Formula & Space group & Case & Theory & Remark & Result \\
\hline
BaSbSe2F & P-1 & electrons in the conduction band & HSE06+SOC & - & maximum S²σ/τ at 300 K for abs(S) ≥ 100 μV/K 6.1 ×10¹⁰ W/(m K² s); maximum S²σ/τ at 600 K for abs(S) ≥ 100 μV/K 25 ×10¹⁰ W/(m K² s) \\
YTlS2 & R-3m & hole carriers & r²SCAN+SOC & - & maximum power factor per unit relaxation time (PF/τ) at 300 K 2.9 ×10¹⁰ W/(m K² s); maximum power factor per unit relaxation time (PF/τ) at 600 K 7.9 ×10¹⁰ W/(m K² s); maximum power factor per unit relaxation time (PF/τ) at 900 K 14 ×10¹⁰ W/(m K² s) \\
CaGeP2O8 & C2/c & hole carriers & r²SCAN+SOC & - & maximum S²σ/τ at 300 K for abs(S) ≥ 100 μV/K 9.1 ×10¹⁰ W/(m K² s) \\
SrTiO3 (STO) & P2_1/m & electrons in the conduction band & r²SCAN+SOC & The electrons are so heavy that they may hop rather than move in bands, which the calculation assumes & maximum power factor per unit relaxation time (PF/τ) at 300 K 7.2 ×10¹⁰ W/(m K² s); maximum power factor per unit relaxation time (PF/τ) at 600 K 9.0 ×10¹⁰ W/(m K² s); maximum power factor per unit relaxation time (PF/τ) at 900 K 9.1 ×10¹⁰ W/(m K² s) \\
double perovskite HoBa2SbO6 & - & electrons in the conduction band & HSE06 & - & maximum power factor per unit relaxation time (PF/τ) at 300 K 5.1 ×10¹⁰ W/(m K² s); maximum power factor per unit relaxation time (PF/τ) at 600 K 18 ×10¹⁰ W/(m K² s); maximum power factor per unit relaxation time (PF/τ) at 900 K 36 ×10¹⁰ W/(m K² s) \\
Ta2Li16ON8 & R-3 & hole carriers & HSE06+SOC & - & maximum power factor per unit relaxation time (PF/τ) at 300 K 17 ×10¹⁰ W/(m K² s); maximum power factor per unit relaxation time (PF/τ) at 600 K 19 ×10¹⁰ W/(m K² s); maximum power factor per unit relaxation time (PF/τ) at 900 K 18 ×10¹⁰ W/(m K² s) \\
HgTl2GeTe4 & I-42m & electrons in the conduction band & r²SCAN+SOC & The undoped crystal's own electrons and holes change the coefficient by 10 μV/K or more up to 10¹⁸ per cm³ at 300 K, up to 10¹⁹ at 600 K and up to 10²⁰ at 900 K, and the second set's often at heavier doping and lower temperature too. Those values hang on the gap, and on giving electrons and holes the same relaxation time. r2SCAN usually makes a gap too narrow. HSE06 gives these bands a gap of 0.32 eV & maximum S²σ/τ at 300 K for abs(S) ≥ 100 μV/K 5.8 ×10¹⁰ W/(m K² s); maximum S²σ/τ at 600 K for abs(S) ≥ 100 μV/K 22 ×10¹⁰ W/(m K² s) \\
MoO3 & Pc & electrons & r²SCAN+SOC & - & maximum power factor per unit relaxation time (PF/τ) at 300 K 17 ×10¹⁰ W/(m K² s); maximum power factor per unit relaxation time (PF/τ) at 600 K 37 ×10¹⁰ W/(m K² s); maximum power factor per unit relaxation time (PF/τ) at 900 K 48 ×10¹⁰ W/(m K² s) \\
GaAgSeS & I2_12_12_1 & electrons in the conduction band & HSE06+SOC & - & maximum power factor per unit relaxation time (PF/τ) at 300 K 1.6 ×10¹⁰ W/(m K² s); maximum power factor per unit relaxation time (PF/τ) at 600 K 4.3 ×10¹⁰ W/(m K² s); maximum power factor per unit relaxation time (PF/τ) at 900 K 7.7 ×10¹⁰ W/(m K² s) \\
PbCs4Cl6 & R-3c & electrons in the conduction band & HSE06+SOC & The electrons are so heavy that they may hop rather than move in bands, which the calculation assumes & maximum power factor per unit relaxation time (PF/τ) at 300 K 3.0 ×10¹⁰ W/(m K² s); maximum power factor per unit relaxation time (PF/τ) at 600 K 2.1 ×10¹⁰ W/(m K² s); maximum power factor per unit relaxation time (PF/τ) at 900 K 1.5 ×10¹⁰ W/(m K² s) \\
TaSr2N3 & Cmc2_1 & electrons in the conduction band & HSE06+SOC & - & maximum S²σ/τ at 300 K for abs(S) ≥ 100 μV/K 3.0 ×10¹⁰ W/(m K² s); maximum S²σ/τ at 600 K for abs(S) ≥ 100 μV/K 8.2 ×10¹⁰ W/(m K² s) \\
Sr2PtTiO6 & I4/m & electrons & r²SCAN+SOC & The undoped crystal's own electrons and holes change the coefficient by 10 μV/K or more up to 10¹⁸ per cm³ at 900 K, and the second set's often at heavier doping and lower temperature too. Those values hang on the gap, and on giving electrons and holes the same relaxation time. r2SCAN usually makes a gap too narrow. HSE06 gives these bands a gap of 2.48 eV & maximum S²σ/τ at 300 K for abs(S) ≥ 100 μV/K 17 ×10¹⁰ W/(m K² s) \\